{"formula": "delta-TaON", "case": "wavelength: 193", "xc": "HSE06 with independent particles", "HSE06 absorption coefficient at 193 nm [per μm]": 109.22, "HSE06 high-frequency dielectric constant in the independent-particle approximation": 5.76, "Vd (HSE06 bands)": 14.7}
{"formula": "monoclinic AgZnF5", "sg": "C2/c, #15", "case": "wavelength: 193", "xc": "HSE06 with independent particles", "HSE06 absorption coefficient at 193 nm [per μm]": 35.95, "HSE06 high-frequency dielectric constant in the independent-particle approximation": 3.11}
{"formula": "Bi2FeCrO6", "sg": "R3", "case": "wavelength: 193", "xc": "HSE06 with independent particles", "HSE06 absorption coefficient at 193 nm [per μm]": 87.85, "HSE06 high-frequency dielectric constant in the independent-particle approximation": 5.80}
{"formula": "rhombohedral CsFeF6", "sg": "R-3, #148", "case": "wavelength: 193", "xc": "HSE06 with independent particles", "HSE06 absorption coefficient at 193 nm [per μm]": 64.04, "HSE06 high-frequency dielectric constant in the independent-particle approximation": 2.91, "Vd (HSE06 bands)": 16.2}
{"formula": "tetragonal PbLa2S4", "sg": "I-42d, #122", "case": "wavelength: 193", "xc": "HSE06 with independent particles", "HSE06 absorption coefficient at 193 nm [per μm]": 153.45, "HSE06 high-frequency dielectric constant in the independent-particle approximation": 7.63, "Vd (HSE06 bands)": 10.3}